HISS gives the (001) surface of AuSn4Sb (C2/c) (5.9 Å film) a calculated band gap E<sub>g</sub> of 0.00 eV.

EAM (force field) predicts that Ta<sub>3</sub>Mo<sub>5</sub> (#139) has a lowest q = 0 optical phonon frequency ν<sub>opt</sub> (minus sign if imaginary) of 110.6 1/cm.

HSE12s gives ScHfZrZn3 (I4/mmm) an electronic density of states near the Fermi level (within about 0.4 eV) of 0.523 states/eV per atom and a mixing enthalpy with respect to P4/mmm ScZr<sub>2</sub>Zn<sub>3</sub> and P4/mmm ScHf<sub>2</sub>Zn<sub>3</sub> of -0.506 meV/atom.

r2SCAN meta-GGA predicts that the (11-20) surface of LaCrAs2 (R-3m) (8.0 Å film) has a magnetic moment of 0.76 Bohr magnetons per atom.

HISS predicts that the (10-10) surface of Y2Ir3Ga (P63/mmc) (14.2 Å film) has an electronic density of states near the Fermi level (within about 0.2 eV) of 0.448 states/eV per atom.

HSE06 hybrid DFT predicts that AuInBi(11-20) surface (#186) (4.5 Å film) (remark: doubtful: it includes the strain energy of another functional's geometry) has an E<sub>surf</sub> of 0.49 J/m^2.

HSE06 hybrid DFT predicts that a Li<sub>Au</sub> center (11-fold site) in MgAu<sub>7</sub>Al<sub>2</sub> (#69) (1 in 21) (remark: doubtful: it includes the strain energy of another functional's geometry) has a substitutional energy of -0.21 eV.

r2SCAN meta-GGA gives La substituting for Ca in Ca2NbNi3As4 (C222) (1 in 6) an electronic density of states near the Fermi level (within about 0.4 eV) of 0.476 states/eV per atom.

rev-vdW-DF2 predicts that a (100)-oriented slab of WRh<sub>2</sub>Co (about 8 Å thick ({0001} on the underlying hexagonal axes), with Ir for the outermost Co) has an electronic density of states near the Fermi level (within about 0.2 eV) of 0.912 states/eV per atom, a spin polarization around the Fermi energy of 1.19 % and a highest spin magnetic moment among all atomic sites of 0.861 μ_B.

WC predicts that CoCu<sub>4</sub>Al<sub>5</sub> (#12) (remark: doubtful: it includes the strain energy of another functional's geometry) has a ΔH<sub>f</sub> of -0.28 eV per atom.

MACE-MPA-0 (machine-learned potential) gives La6NbO12 (R-3) a G<sub>H</sub> of 41.45 GPa, an E<sub>VRH</sub> of 110.3 GPa, an elastic constant C<sub>11</sub> of 167.1 GPa, an elastic constant C<sub>12</sub> of 92.16 GPa, an elastic constant C<sub>13</sub> of 71.79 GPa and an elastic constant C<sub>33</sub> of 173.5 GPa.

DFT (PBEsol) gives a Ti<sub>Sc</sub> center (site 1 of 3) in YSc<sub>3</sub>Cu<sub>4</sub> (#123) (1 in 12) a substitutional energy of 0.63 eV.

DFT (PBEsol) predicts that Ir<sub>2</sub>Bi<sub>2</sub>TeS (#4) has a mixing enthalpy with respect to P213 IrBiTe and P213 IrBiS of 59.33 meV/atom.

r2SCAN meta-GGA gives Hg substituting for In in wurtzite InAs (P63mc) (1 in 18) (remark: doubtful) a substitutional energy of 1.51 eV.

PET-OMAD-S (machine-learned potential) gives Ga<sub>6</sub>Al<sub>3</sub>As<sub>5</sub>TeSb<sub>3</sub> (#8) (close pair) (remark: doubtful: the cells may differ in a second way, such as a distortion that only some of them made, so their differences needn't come from the stated change) a defect pairing energy (negative when pairing is favourable) of 0.452 eV.

r²SCAN+rVV10+SOC gives Ba4SnPbBi5 (Pm) an electronic density of states near the Fermi level (within about 0.4 eV) of 0.442 states/eV per atom.